According to HSE06, Rb3K2AgO2Te in P-4m2 has an energy of mixing from Rb5AgO2Te and K5AgO2Te in the P4/mmm structure of 5.913 meV/atom.